With ωB97M-V//ωB97X-D3(BJ), we obtain for the gas-phase electron-impact dissociative ionization e + NiI2 → NiI⁺ + I + 2e (remark: not checked against measurements; includes a large, rough spin-orbit shift; a ground state's spin is unsure) a thermochemical threshold at 0 K of 10.82 eV. Calculations on the gas-phase dissociative ionization e⁻ + GeHCl2 → GeHCl⁺ + Cl + 2 e⁻ with CCSD(T)//ωB97X-D3(BJ) (remark: not checked against measurements) yield a thermochemical threshold at 0 K of 11.95 eV. Calculations on dissociative electron attachment to gas-phase H2O2 yielding OH⁻ + OH (parent molecule: hydrogen peroxide) with PBE0-D3(BJ)//ωB97X-D3(BJ) (remark: not checked against measurements) yield a thermochemical threshold at 0 K of 0.41 eV. Calculations on the electron-impact fragmentation of CBr2 gas into the cation CBr⁺ and the atomic anion Br⁻ with r2SCAN-D4//ωB97X-D3(BJ) (remark: not checked against measurements) yield a thermochemical threshold at 0 K of 8.38 eV. Calculations on the gas-phase DEA reaction MoCl3Br + e⁻ → MoCl2Br + Cl⁻ with CCSD(T)//ωB97X-D3(BJ) (remark: not checked against measurements; some of this molecule's thresholds have a large triples correction) yield a thermochemical threshold at 0 K of -0.16 eV. Calculations on the gas-phase dissociative ionization e⁻ + YCl3(C2H4) → YCl3 + C2H4⁺ + 2 e⁻ with ωB97M-V//ωB97X-D3(BJ) (remark: not checked against measurements) yield a thermochemical threshold at 0 K of 11.04 eV. Calculations on the electron-impact fragmentation of AlF3(C2H4) gas into the cation AlF2(C2H4)⁺ and the atomic anion F⁻ with r2SCAN-D4//ωB97X-D3(BJ) (remark: not checked against measurements) yield a thermochemical threshold at 0 K of 10.35 eV. With PBE0-D3(BJ)//ωB97X-D3(BJ), we obtain for the gas-phase dissociative electron attachment e⁻ + Ru(PMe3) → Ru⁻ + PMe3 (remark: not checked against measurements; an atom's spin-orbit lowering may be too small) a thermochemical threshold at 0 K of 0.70 eV. Calculations on the gas-phase dissociative electron attachment e⁻ + AlCpMe2 → AlCpMe + CH3⁻ with PBE0-D3(BJ)//ωB97X-D3(BJ) (remark: not checked against measurements) yield a thermochemical threshold at 0 K of 3.23 eV. With PBE0-D3(BJ)//ωB97X-D3(BJ), we obtain for the gas-phase dissociative ionization e⁻ + InH2(OSiMe3) → InH(OSiMe3)⁺ + H + 2 e⁻ (remark: not checked against measurements) a thermochemical threshold at 0 K of 9.53 eV. Calculations on the gas-phase ion-pair formation e⁻ + Ta(NEt)F3 → Ta(NEt)F2⁺ + F⁻ + e⁻ with B2GP-PLYP-D3(BJ)//ωB97X-D3(BJ) (remark: not checked against measurements) yield a thermochemical threshold at 0 K of 11.00 eV. With PBE0-D3(BJ)//ωB97X-D3(BJ), we obtain for the gas-phase dissociative ionization e⁻ + BBr3(PMe3) → BBr2(PMe3) + Br⁺ + 2 e⁻ (remark: not checked against measurements) a thermochemical threshold at 0 K of 15.60 eV.